First-principles data

[r²SCAN] In3HfY2 (P4/mmm), on the lattice of Sc2HfIn3: ρλ figure of merit for c-axis transport = 25.46 10⁻¹⁶ Ω m²
[r²SCAN] InAgCa (I4/mmm): ρλ figure of merit for c-axis transport = 132.2 10⁻¹⁶ Ω m²
[r²SCAN] Zn2In2MgSr (P-3m1): ρλ figure of merit for c-axis transport = 21.86 10⁻¹⁶ Ω m²
[PBEsol] Zn2AgMg3 (P4/mmm): ρλ figure of merit for c-axis transport = 11.15 10⁻¹⁶ Ω m²